* otherwise clean Si(001)-2×1, with one Sn atom in the nearest like top site that isn't bonded to the site, reaction H* + H* → H2(g) (recombinative desorption) at the two atoms of one dimer (Si-H and Si-H), 2.36 nm² cell: transition-state theory on HSE06-D3(BJ)//r2SCAN+rVV10 (remark: r2SCAN+rVV10 missed its lab check on barriers) log10 of the rate constant in s⁻¹ at 400 °C -4.1, log10 of the rate constant in s⁻¹ at 600 °C 0.0, log10 of the rate constant in s⁻¹ at 800 °C 2.5, log10 of the rate constant in s⁻¹ at 1000 °C 4.3
* amorphous In-Ga oxide (In:Ga = 2:1), O atom (neighbours Ga at 1.87 Å (which has 4 O), Ga at 1.88 Å (4 O), In at 2.15 Å (5 O); 1.97 Å from the defect) at an O vacancy (charge 0; the missing O was bonded to 3 In and 1 Ga; nearest metals In at 1.7 Å, In at 2.0 Å, Ga at 2.2 Å, In at 2.7 Å and Ga at 3.3 Å): LAK ΔSCF on r2SCAN geometries (remark: not checked against measurements; a learned potential made the glass; includes a lasting rearrangement of the glass) oxygen 1s core-level binding energy minus its mean value in the film without defects 0.87 eV
* gas-phase ligand exchange MoH2Cp2 + SiH3N(CH3)2 → MoH(N(CH3)2)Cp2 + SiH4: transition-state theory with Eckart tunneling on PBE0-D3(BJ)//ωB97X-D3(BJ) (remark: not checked against measurements; part of the path wasn't followed, so the barrier may be higher) decadic logarithm of the reaction rate constant in cm³ per molecule per second at 100 °C in the high-pressure limit -48.1, decadic logarithm of the reaction rate constant in cm³ per molecule per second at 200 °C in the high-pressure limit -41.4, decadic logarithm of the reaction rate constant in cm³ per molecule per second at 300 °C in the high-pressure limit -37.0, decadic logarithm of the reaction rate constant in cm³ per molecule per second at 400 °C in the high-pressure limit -33.8
* SiH3SiH* → SiH3* + SiH* on Si-terminated tetragonal WSi2(112): harmonic transition-state theory on RPBE//rev-vdW-DF2 log10(kf/s⁻¹) at 200 °C 6.0, log10(kf/s⁻¹) at 300 °C 7.2, log10(kf/s⁻¹) at 400 °C 8.0, log10 kb (s⁻¹ per site, unit coverages) at 300 °C 4.4
* interstitial Rh in a-SiN:H with 20 at.% H, mean over the most stable site of each cell: PBEsol on r2SCAN geometries (remark: not checked against measurements; the glass is a bond-switching model; the guest binds to a flaw of the glass in some cells; inside a band) (2+/3+) CTL above the VBM -0.42 eV, (+/2+) CTL above the VBM -0.14 eV
* CF2C(O)CHC(CF)O* → CC(O)CHC(CF2)O* + F* on Cu(111): r2SCAN+rVV10//rev-vdW-DF2 (remark: the same calculation in rev-vdW-DF2 missed its lab check) energy barrier for the surface reaction from the adsorbed initial state 0.60 eV
* third transition state of the Si-N bond rupture mechanism in the wet etching of SiCN by aqueous HF2⁻ (cluster model Si(CH3)2(NH2)-NHSiH3), 3 further explicit waters, etchant at 1 mol/L, associative path; at this point: Si-N breaks and H transfer: ωB97M-V/SMD//B3LYP-D4 Wiberg bond order (WBO) of the silicon–nitrogen bond to the leaving group 0.31, IAO net charge q(Si) of the central atom 1.66 e, net atomic charge of the leaving N from IAO population analysis -0.98 e
* anatase titanium dioxide [I4_1/amd], Fe(Ti) center: DD-RSH-CAM (remark: less sure for a partly filled d or f shell; a charge may not be stable; this method missed its lab check) (+/2+) CTL above the VBM 1.18 eV, (+/2+) CTL below the CBM 3.48 eV, (0/+) CTL above the VBM 1.42 eV, donor ionization energy (0/+) 3.24 eV, acceptor ionization energy (-/0) 1.54 eV, (-/0) CTL below the CBM 3.12 eV
* gaseous Ti(vinyl)Cl3⁻, doublet, anion of: trichloro(vinyl)titanium: ωB97X-D3(BJ) minimum Hirshfeld atomic spin population ρs(Cl) 0.02, highest Cl Hirshfeld spin population 0.03
* (CH3)3CNH ligand loss from Ta((CH3)3CNH)(NH)* to give Ta(NH)* and (CH3)3CNH* on the N-terminated ε-TaN(10-11) surface: RPBE//rev-vdW-DF2 (remark: this method puts whole depositions too far uphill) reaction energy for separately adsorbed reactants and products 0.17 eV
* gas-phase dissociation SnCl3(OCH2CF3)⁺ → SnCl3 + OCH2CF3⁺ (rearranged): ωB97M-V//ωB97X-D3(BJ) (remark: not checked against measurements) 0 K dissociation energy 0.47 eV
* clean Ru(0001), reaction PhSH → SPh* + H* (by S-H scission; PhSH = benzenethiol), supercell area 1.01 nm², p_gas = 10 Pa: transition-state theory on optB88-vdW//r2SCAN+rVV10 (remark: r2SCAN+rVV10 missed its lab check on sticking probabilities; the saddle may be that of another motion) Arrhenius activation energy for reaction from the adsorbed state (250 °C) 0.08 eV, log10 of the first-order rate constant for reaction of the adsorbed species, in s⁻¹, at 250 °C 11.7, log10 of the backward rate constant (s⁻¹) at 250 °C -1.6, log10 of the reaction probability at 250 °C 0.0
* H/Si(110) at a coverage of one H on every top-layer Si atom, etch step (*Si)SiF3 + HF(g) + HF(g) → *SiH + HF(g) + SiF4(g) (HF breaking the last Si-Si back bond, with a second HF as the proton's relay; once the site has reacted with 2 HF), 1.25 nm² supercell: transition-state theory on HSE06-D3(BJ)//r2SCAN+rVV10 with a CCSD(T) cluster correction (remark: r2SCAN+rVV10 missed its lab check on barriers) common logarithm of the rate coefficient in s⁻¹ for crossing the barrier from the adsorbed state at 25 °C -20.8, common logarithm of the rate coefficient in s⁻¹ for crossing the barrier from the adsorbed state at 250 °C -6.2, common logarithm of the rate coefficient in s⁻¹ for crossing the barrier from the adsorbed state at 600 °C 1.7
* Si(001)-(2×1):H surface, apart from the reacting sites, reaction BH2* + H* → BH* + H2(g) (elimination from an adsorbed fragment; the group's H leaves with the other site's H) at neighbouring atoms of two dimers in one row (Ge-BH2 and Ge-H), surface cell area 2.36 nm²: r2SCAN+rVV10 (remark: not checked against measurements; other bonds change too; the path's product lies well above the lowest; the surface rearranged as it relaxed) reaction energy ΔEr to the isolated products 2.06 eV, E_rxn, adsorbed final state, no desorption 2.00 eV, E_des of the gaseous product 0.06 eV
* dissociation of adsorbed Al(CH3)ClF into adsorbed AlClF and CH3 on the Al-terminated Al3Ti(110) surface: optB88-vdW//rev-vdW-DF2 (remark: the same calculation in rev-vdW-DF2 missed its lab check; the top lies below the separated reactants or products) energy barrier for the surface reaction from the adsorbed initial state 0.41 eV, ETS − E(gas-phase reactant) -1.40 eV
* clean (10-10) surface of GaN, Cl atom (bonded to Ga of the surface) of reacted SiH2Cl2 (split into ClH2Si (on Ga and N) and Cl (on Ga)), at a coverage of 1.01/nm²: HSE06 ΔSCF on r2SCAN+rVV10 geometries (remark: not checked against measurements; other products may be lower) Cl 2p3/2 core-electron binding energy shift (ΔCEBE) relative to Cl bound to Si in an isolated SiH2Cl2 molecule -2.75 eV